DFT results

RPBE predicts that Ag at the (101̄1)[12̄10] symmetric tilt grain boundary in hcp Ru (1.52 at/nm² of solute) (remark: the same calculation in r2SCAN missed its lab check) has a segregation energy from its most stable site in bulk Ru (negative if bound) (most stable site) of -0.31 eV.